Simulation summary

Cu3AsS4 (I-42m), biaxially strained by +2.4% in the (100) plane, cell otherwise fixed / r²SCAN / density of states N(E) averaged over approximately E_F ± 0.2 eV 0.110 states/eV per atom / mean biaxial stress (tension positive) 3.801 GPa
CeRhIn (P-62m), -1.5% biaxial strain in the (0001) plane / PBEsol / density of states N(E) averaged over approximately E_F ± 0.2 eV 1.636 states/eV per atom / strain energy 2.648 meV atom⁻¹ / mean biaxial stress (tension positive) -0.976 GPa
Au5Zn3 (P4/mmm), at 20 GPa / PBEsol / density of states N(E) averaged over approximately E_F ± 0.2 eV 0.222 states/eV per atom
ZrHfPd2Si4 (Pm) / r²SCAN (remark: doubtful: it relaxed to a cell whose proportions differ from the given one's by over 8%) / density of states N(E) averaged over approximately E_F ± 0.2 eV 0.335 states/eV per atom
Ru3Cu2Si5 (R-3m) / N12 / density of states N(E) averaged over approximately E_F ± 0.2 eV 0.557 states/eV per atom
TaVPd (P4mm) / SG4 / density of states N(E) averaged over approximately E_F ± 0.2 eV 0.917 states/eV per atom
TcAuF6 (R-3) / LDA (remark: doubtful: the average over energy may be far from the value at the Fermi level itself, and can even change the other way) / density of states N(E) averaged over approximately E_F ± 0.2 eV 1.386 states/eV per atom
Rh (Fm-3m), -1% uniaxial strain along [110] / PBEsol / density of states N(E) averaged over approximately E_F ± 0.2 eV 1.279 states/eV per atom / average Fermi velocity 6.211 10⁵ m/s / strain energy 2.029 meV atom⁻¹ / axial stress under uniaxial loading (tensile positive) -4.906 GPa
Hf6SnSi (Pm-3), same cell size and shape as Hf6WSi / r2SCAN+rVV10 / density of states N(E) averaged over approximately E_F ± 0.2 eV 1.082 states/eV per atom
Mg4In3Sn (P4/mmm) / TPSS (remark: doubtful) / density of states N(E) averaged over approximately E_F ± 0.2 eV 0.422 states/eV per atom
NbTiMoCo (P4mm) / r²SCAN / density of states N(E) averaged over approximately E_F ± 0.2 eV 0.779 states/eV per atom / average Fermi velocity 2.428 10⁵ m/s
BaCu4P2 (R-3m), biaxial ε_∥ = -2%, (0001) plane / r²SCAN / density of states N(E) averaged over approximately E_F ± 0.2 eV 0.268 states/eV per atom / mean biaxial stress (tension positive) -4.649 GPa
YGa (Cmcm), -1% strain applied along the [100] axis / HSE06 / density of states N(E) averaged over approximately E_F ± 0.2 eV 0.628 states/eV per atom / average Fermi velocity 3.482 10⁵ m/s / strain energy 0.721 meV atom⁻¹ / axial stress under uniaxial loading (tensile positive) -0.990 GPa
CGeSi3 (C2/m) / OFR2 / density of states N(E) averaged over approximately E_F ± 0.2 eV 0.102 states/eV per atom
Ti2Cu3 (P4/nmm), +3.38% shear deformation between [100] and [001] / HSE06 / density of states N(E) averaged over approximately E_F ± 0.2 eV 0.287 states/eV per atom / spin polarization P close to the Fermi level -0.93 % / largest atomic spin magnetic moment 0.475 μB / strain energy 4.151 meV atom⁻¹ / tangential stress 2.813 GPa
Cr3C2 (Cmcm), +1.2% strain applied along the [010] axis / LDA / density of states N(E) averaged over approximately E_F ± 0.2 eV 0.710 states/eV per atom
Mo2Al3 (I4/mmm), +2.4% biaxial strain in the (001) plane, other dimensions held / OFR2 / density of states N(E) averaged over approximately E_F ± 0.2 eV 0.504 states/eV per atom / strain energy 15.88 meV atom⁻¹ / mean biaxial stress (tension positive) 7.055 GPa
Nb3Au2 (I4/mmm) / WC / density of states N(E) averaged over approximately E_F ± 0.2 eV 0.695 states/eV per atom
InBi (P-6m2), -2% strain applied along the [0001] axis / PBEsol (remark: doubtful: the k-mesh, or the interpolation on it, may be too coarse) / density of states N(E) averaged over approximately E_F ± 0.2 eV 0.546 states/eV per atom
Co2NbGe2 (P4/mbm) / r²SCAN (remark: doubtful) / density of states N(E) averaged over approximately E_F ± 0.2 eV 0.756 states/eV per atom
ZrTiZnGa (I-4m2) / v2-sregTM / density of states N(E) averaged over approximately E_F ± 0.2 eV 0.807 states/eV per atom / average Fermi velocity 3.112 10⁵ m/s
BaPt2As (I-42d) / HSE06 / density of states N(E) averaged over approximately E_F ± 0.2 eV 0.213 states/eV per atom
PdAuP2 (P-3m1), at 2 GPa / r2SCAN+rVV10 / density of states N(E) averaged over approximately E_F ± 0.2 eV 0.427 states/eV per atom / average Fermi velocity 6.348 10⁵ m/s
Ca2Au4GaGe3 (P-4m2) / SCAN (remark: doubtful: the average over energy may be far from the value at the Fermi level itself, and can even change the other way) / density of states N(E) averaged over approximately E_F ± 0.2 eV 0.388 states/eV per atom